DFT results

Task: estimate the r2SCAN result for AlZn3 (#139).
Answer: theoretical band gap 0.00 eV

Task: estimate the DD-RSH-CAM result for ordered AlP0.5As0.5 (#26).
Answer: theoretical band gap 2.45 eV

Q: What does MGGAC give for GaCsSe2 (#15) (external pressure of 1 GPa)?
A: The theoretical band gap is 3.55 eV.

Task: estimate the rSCAN result for AgTi2 (#139) (+1% axial strain in the [100] direction).
Answer: theoretical band gap 0.00 eV

Q: What does vdW-DF-cx give for IrSc4Mg3 (#123)?
A: The theoretical band gap is 0.00 eV.

Task: estimate the HSE06 result for PdWTiHf (#99) (keeping the HfTiNbPd lattice).
Answer: theoretical band gap 0.00 eV

Q: What does HLE17 give for GaGeSbSe4 (#160)?
A: The theoretical band gap is 0.00 eV.

Task: estimate the HSE06 result for ordered MgSe0.5S0.5 (#156) (2/2 SL).
Answer: theoretical band gap 3.85 eV

Task: estimate the r2SCAN+SOC result for L12 GaFe3 (under biaxial strain of +1% in the (001) plane).
Answer: theoretical band gap 0.00 eV

Q: What does r2SCAN give for CuPdRb2F6 (#225)?
A: The theoretical band gap is 0.00 eV.

Task: estimate the HSE06 result for GaMn3N (#115) (keeping the Mn3AgN lattice).
Answer: theoretical band gap 0.00 eV

Task: estimate the LDA (VWN) result for Ti5Ru4Al (P4/mmm).
Answer: theoretical band gap 0.00 eV

Q: What does HSE12s give for AlAgScLi (#216)?
A: The theoretical band gap is 0.00 eV.

Task: estimate the DD-RSH-CAM result for rock-salt NaCl (Fm-3m) (+2.4% biaxial strain in the (110) plane).
Answer: theoretical band gap 8.56 eV
Experiment gives unstrained NaCl (NaCl structure, Fm-3m) a band gap of 8.5 eV (approximate value).

Task: estimate the GW (G0W0 from PBEsol) result for ordered In0.25Al0.75P (#160) (keeping the InAl3As4 lattice).
Answer: theoretical band gap 1.96 eV

Task: estimate the M06 result for Ir4Sb4Se3S (#146).
Answer: theoretical band gap 2.87 eV

Task: estimate the DD-r2SCANH result for K3LuTa2O8 (P-3m1).
Answer: theoretical band gap 7.66 eV

Q: What does HSE06 give for InAgMg2Se4 (#121)?
A: The theoretical band gap is 2.20 eV.

Task: estimate the HISS result for Na5CsH4F2 (#65).
Answer: theoretical band gap 4.64 eV

Task: estimate the GW (G0W0 from r2SCAN) result for Mg2Ge4Te3Se3 (#8).
Answer: theoretical band gap 0.76 eV

Task: estimate the optB86b-vdW result for Al3BN2P2 (P3m1).
Answer: theoretical band gap 0.00 eV

Task: estimate the HSE06 result for InVHfC (#164).
Answer: theoretical band gap 0.00 eV

Task: estimate the HSE06 result for Ba4Sb3AsO14 (#12).
Answer: theoretical band gap 2.67 eV

Q: What does LDA give for AgGa3As2Se2 (P-4m2) (+1.2% biaxial strain in the (110) plane)?
A: The theoretical band gap is 0.00 eV.

Task: estimate the PBE0 result for Ba2TlVO6 (Fm-3m).
Answer: theoretical band gap 3.51 eV

Q: What does LDA give for Al3CuNiPt (#156) (+2.4% axial strain in the [1-100] direction)?
A: The theoretical band gap is 0.00 eV.

Q: What does HSE06 give for Heusler Fe2MnSi (-0.75% axial strain in the [001] direction)?
A: The theoretical band gap is 0.00 eV.

Task: estimate the N12-SX result for HfLi2RbCsSe4 (#3).
Answer: theoretical band gap 3.65 eV

Q: What does HSE06 give for PbAg2S3 (#36)?
A: The theoretical band gap is 0.37 eV.

Q: What does r2SCAN+D3(BJ) give for TaGaSrO5 (#15)?
A: The theoretical band gap is 4.20 eV.

Task: estimate the PBEsol result for PdNi2S4 (#65) (external pressure of 12 GPa).
Answer: theoretical band gap 0.00 eV

Task: estimate the HSE06 result for HgCd2S3 (#36).
Answer: theoretical band gap 1.62 eV